DFT results

crystal	space group	method	result
Ag₂PtIn	P4/mmm, No. 123	r2SCAN meta-GGA	plasma frequency 7.18 eV; rms Fermi velocity 10.2 ×10⁵ m/s; resistivity times mean free path 10.2 ×10⁻¹⁶ Ω m²; lowest plasma frequency 6.28 eV; highest plasma frequency 7.59 eV; resistivity times mean free path along best axis 9.55 ×10⁻¹⁶ Ω m²
Tl2Ce2USe6	C2/m	r²SCAN+rVV10	energy above hull 50 meV/atom; cohesive energy 4.77 eV/atom; density 6.44 g/cm³; formation energy with spin-orbit coupling -1.505 eV/atom